* 2H-WSe2 (P63/mmc) with Re on 3.12% of the W sites (5.0×10²⁰ cm⁻³), bulk layered crystal, periodic array of neutral dopants, at the undoped r2SCAN+rVV10 lattice, site symmetry mm2, no spin-orbit coupling: r2SCAN on r2SCAN+rVV10 geometries (remark: not checked against measurements; another form is close in energy, and other methods may prefer it) computed mean in-gap impurity-band position ⟨EIB⟩ − E_VBM (majority spin) 0.85 eV, computed E_min − E_VBM for the majority-spin impurity band in the gap 0.78 eV, computed energy above Ev of the top of the majority-spin impurity band in the band gap 0.92 eV, majority-spin in-gap impurity band (IB) filling factor 99 %, dopant (Re) contribution to the spin-majority defect band in the gap 31 %, percentage of the dopant-induced majority-spin band in the gap residing on the atoms next to rhenium 13 %
* bare Ru(0001) surface, band of the antisymmetric deformation of CH3 bonded to C (8 modes per cell) at the reacting site after the step SiH3(NiPr2) → SiH3* + NiPr2*, 1.0 nm² surface cell: r2SCAN+rVV10 (remark: not checked against measurements; the product may have lower forms) IR intensity per cell from the dynamic dipole normal to the surface 12 km/mol
* rutile SnO2 (space group P42/mnm), W on Sn's site, charge +2: PBEsol (partly with r2SCAN force constants) + T-matrix (remark: not checked against measurements; the defect's scattering is probably a little low; a charged defect's resonance can depend on the cell's size; the change in the bonds probably reaches beyond the atoms calculated) first (lowest) phonon-scattering resonance frequency, from phase shifts, whether sharp or broad 2.1 THz
* OH-terminated α-cristobalite SiO2(101), 4.9 single SiOH/nm², reaction O-SiH2(NHtBu)* + O3 → O-SiH(NHtBu)(OOOH)* (oxidant's insertion; following O-H* + SiH2(NHtBu)2 → O-SiH2(NHtBu)* + tBuNH2; the grafted Si is bonded to one O of the surface), 1.63 nm² supercell: r2SCAN+rVV10 (remark: not checked against measurements; one determinant describes ozone poorly) activation energy from the adsorbed state 0.10 eV, transition-state energy relative to the separated reactants -0.23 eV, energy barrier of the reverse step 3.55 eV, overall kinetic barrier (largest cumulative energy climb between any state and a later one) 0.10 eV
* the reactant complex of the gas-phase ligand exchange SiBr2(CH3)2 + Al(CH3)3 → SiBr(CH3)3 + Al(CH3)2Br, singlet: ωB97X-D3(BJ) Si–Br distance (bond broken in the reaction) 2.25 Å, Si-Br Mayer bond order (bond broken by the reaction) 0.99, Al–C distance (bond broken in the reaction) 1.97 Å, Al-C Mayer bond order (bond broken by the reaction) 1.03, Si–C separation for the bond created by the reaction 3.92 Å, Mayer bond index of the Si-C bond that the reaction creates 0.00
* aqueous Si-C hydrolysis of low-k OSG (cluster model Si(OH)3-CH3), cluster + 6 explicit waters, pure water medium, dissociative: B3LYP-D4/C-PCM (remark: this method missed its lab check) Gibbs free energy at 25 °C of the upper point relative to the lower point (points taken from the ωB97M-V barrier) 180.8 kJ/mol
* amorphous In-Zn-O with In:Zn = 2:1, Zn atom (neighbours O at 1.94, 1.95 and 1.99 Å; H at 1.80 Å; nearest metal Zn at 2.92 Å; 1.8 Å from the defect) at an O vacancy holding one H (charge -1; as H on metal; the missing O was bonded to 2 In and 2 Zn; nearest metals Zn at 1.8 Å, In at 1.8 Å, Zn at 2.3 Å, In at 2.3 Å and Zn at 3.3 Å): HSE06 on r2SCAN geometries (remark: such values missed their lab check; a learned potential made the glass; the structure isn't a minimum in HSE06; it may ionize in a larger cell; metals trap two of the electrons, and in HSE06 such forms are almost never as stable as charge +1) QCC C_Q for Zn-67 31.5 MHz, η (EFG) 0.56
* sapphire (Al2O3), substitutional zirconium on the aluminum site complexed with a hydrogen interstitial defect, charge -2, spin 1, about C3 symmetry, nucleus: O with 3 Al at 1.79 to 1.88 Å and 1 Zr at 2.15 Å, 2.15 Å from the atom with the most spin, mean of 3 alike: HSE ¹⁷O HFC principal value Aii (lowest in magnitude) 0.78 MHz, ¹⁷O HFC principal value Aii (second largest in magnitude) -2.70 MHz, principal component of A(¹⁷O) with the largest absolute value 6.29 MHz, core contribution to the ¹⁷O Fermi contact term 2.29 MHz